Computed values

NdCo₂Cd [Pmma] was studied in GAM (remark: doubtful), where its DOS within ~0.4 eV of E_F equals 2.718 states/eV per atom.

Zr₄MnFe₃ [P4/mmm] was studied in PBEsol (remark: doubtful: the average over energy may be far from the value at the Fermi level itself, and can even change the other way), where its DOS within ~0.4 eV of E_F equals 0.768 states/eV per atom.

TiB [Pnma] was studied in LAK, where its DOS within ~0.4 eV of E_F equals 0.463 states/eV per atom.

ScCoBC [Pmm2] (2 + 2 superlattice) was studied in PBEsol, where its DOS within ~0.4 eV of E_F equals 0.585 states/eV per atom.

Within LDA, vanadium monoantimonide (VSb) [P6/mmm] is found to have a DOS within ~0.4 eV of E_F of 0.888 states/eV per atom.

Cu₄Ge₂Se₃S₃ [Pmm2] (2 + 2 superlattice) was studied in TM, where its DOS within ~0.4 eV of E_F equals 0.161 states/eV per atom.

A15 niobium stannide [Pm-3n] was studied in r²SCAN+D3(BJ)-ATM, where its DOS within ~0.4 eV of E_F equals 1.116 states/eV per atom.

Within PBEsol, Pt2Mo-type MoNi2 [Immm] is found to have a DOS within ~0.4 eV of E_F of 0.704 states/eV per atom, an arithmetic mean of the Voigt and Reuss shear moduli of 107.2 GPa, an E_Hill of 282.9 GPa, a polycrystalline Poisson's ratio ν (Hill average) of 0.319, a longitudinal sound velocity v_l (polycrystalline) of 6.375 km s⁻¹ and a transverse sound velocity v_t of the polycrystalline aggregate of 3.284 km s⁻¹.

InSn [P4/nmm] (2 + 2 superlattice) was studied in HSE06, where its DOS within ~0.4 eV of E_F equals 0.418 states/eV per atom.

Within PBEsol, MnP-type rhodium monogermanide is found to have a DOS within ~0.4 eV of E_F of 0.446 states/eV per atom.

Within optB88-vdW, Hf₂Ru₂SiGe [P-6m2] (2 + 2 superlattice) is found to have a DOS within ~0.4 eV of E_F of 0.684 states/eV per atom.

Within LDA, Hf₃Zr₃PtPd [R3] (1 + 1 superlattice) is found to have a DOS within ~0.4 eV of E_F of 1.113 states/eV per atom.

WMoRuRh [P4/mmm] (2 + 2 superlattice) was studied in r2SCAN, where its DOS within ~0.4 eV of E_F equals 0.767 states/eV per atom.

Within LDA, Hf2Ti2PdCu [Cmmm] (1 + 1 superlattice) is found to have a DOS within ~0.4 eV of E_F of 0.730 states/eV per atom.

Within r2SCAN, TaNbPd [P4/mbm] (1 + 1 superlattice) is found to have a DOS within ~0.4 eV of E_F of 0.868 states/eV per atom.

Within rMS-RPBEl, InGa3N2As2 [P-4m2] is found to have a DOS within ~0.4 eV of E_F of 0.077 states/eV per atom.

Within N12, Hf₂ZrGeN₄O₂ [P4mm] (2 + 2 superlattice) is found to have a DOS within ~0.4 eV of E_F of 0.055 states/eV per atom.

Ca₄Mg₃Cd [Im-3m] was studied in optB88-vdW, where its DOS within ~0.4 eV of E_F equals 0.825 states/eV per atom.

Within LDA, MnPtNi₆ [P4/mmm] (1 + 1 superlattice) is found to have a DOS within ~0.4 eV of E_F of 1.567 states/eV per atom, a spin polarisation in the vicinity of the Fermi level of -2.29 %, an arithmetic mean of the Voigt and Reuss shear moduli of 104.0 GPa, an E_Hill of 271.6 GPa, a largest local spin magnetic moment μ_spin of 2.612 μ_B and a MCA energy (positive for easy-axis anisotropy) of -0.108 meV per atom.

MgHfZr [P2/m] (1 + 1 superlattice) was studied in HSE03, where its DOS within ~0.4 eV of E_F equals 0.518 states/eV per atom.

Ni4Si [I4/m] was studied in PBEsol, where its DOS within ~0.4 eV of E_F equals 1.155 states/eV per atom.

NbSeS [R3m] (4 + 4 superlattice) was studied in HSE12, where its DOS within ~0.4 eV of E_F equals 0.575 states/eV per atom.

HfSnPb [C2/m] (2 + 2 superlattice) was studied in r2SCAN, where its DOS within ~0.4 eV of E_F equals 0.389 states/eV per atom.

Within PBEsol, Sc₆BC [P2/m] (1 + 1 superlattice) (remark: doubtful: the average over energy may be far from the value at the Fermi level itself, and can even change the other way) is found to have a DOS within ~0.4 eV of E_F of 1.228 states/eV per atom.

CoNiCu2 [Imm2] was studied in LDA, where its DOS within ~0.4 eV of E_F equals 1.077 states/eV per atom, its spin polarisation in the vicinity of the Fermi level equals -56.11 % and its largest local spin magnetic moment μ_spin equals 1.408 μ_B.

Ag₂ZnCdInGa [Pm] (2 + 2 superlattice) was studied in r2SCAN (remark: doubtful: the cells may differ in a second way, such as a distortion that only some of them made, so their differences needn't come from the stated change), where its DOS within ~0.4 eV of E_F equals 0.244 states/eV per atom.

Ta₄ReWMnCr [Pm] (2 + 2 superlattice) was studied in r²SCAN+rVV10, where its DOS within ~0.4 eV of E_F equals 0.563 states/eV per atom.

Within r2SCAN, Ti2RhAu3 [P4mm] is found to have a DOS within ~0.4 eV of E_F of 0.627 states/eV per atom.

MoPdNi2Ge2 [P4mm] was studied in HSE06 (remark: doubtful: the average over energy may be far from the value at the Fermi level itself, and can even change the other way), where its DOS within ~0.4 eV of E_F equals 0.485 states/eV per atom.

ScCuSi [P63/mmc] was studied in LDA, where its DOS within ~0.4 eV of E_F equals 0.500 states/eV per atom.

Within LDA, Hf2Ni8AgHg [Pmn21] (2 + 2 superlattice) is found to have a DOS within ~0.4 eV of E_F of 0.723 states/eV per atom.

MoWGe₄ [Cmme] (2 + 2 superlattice) was studied in MS2, where its DOS within ~0.4 eV of E_F equals 0.241 states/eV per atom.